Simulation summary

formula & system & method & closest H-Ni approach [Å] & Bader charge q_B of the H impurity [e] & extra boundary-normal displacement of the grains compared with the clean boundary (positive = expansion) [Å] \\
\hline
H_i at the Σ3 (112)[1-10] STGB in CsCl-type NiAl & 4.98 solute atoms per nm² & r²SCAN & 1.58 & -0.62 & 0.06 \\